Calculations on In2Ga2PSb3 (space group C2) with revPBE (remark: doubtful: it includes the strain energy of another functional's geometry) yield an energy of formation of -0.17 eV per atom.